rVV10 gives Bi substituting for Sn in SnGeTe2 in Pmn21 (12.5% Bi) a lattice constant a of 4.383 Å, a b of 12.32 Å, a unit-cell edge length c of 4.696 Å, an average nearest-neighbor distance at the 3-coordinate dopant site of 3.059 Å and a ΔV/V (per-atom volumes) of -0.764 %.
Measurements on InSb (F-43m) find a = 6.47 Å (zincblende) and a density of 5780 kg/m³ (zincblende, 298 K). DFT (PBEsol) gives zinc blende indium antimonide in #216 a lattice constant a of 6.498 Å, a density ρ of 5.728 g/cm3, a mean NN distance of 2.814 Å and a mean nearest-neighbour (NN) distance of indium for a coordination number of 4 of 2.814 Å.
DFT (PBE) gives TaTi in #221 a lattice constant a of 3.271 Å, a density ρ of 10.86 g/cm3, a mean NN distance of 2.833 Å and a minimum interatomic distance of 2.833 Å.
DFT (PBEsol) gives Pb_Sc in ordered In0.5Sc0.5N in #123 (1 out of 8) a lattice constant a of 3.250 Å, a unit-cell edge length c of 4.633 Å, an average nearest-neighbor distance at the 6-coordinate dopant site of 2.433 Å and a ΔV/V (per-atom volumes) of 2.497 %.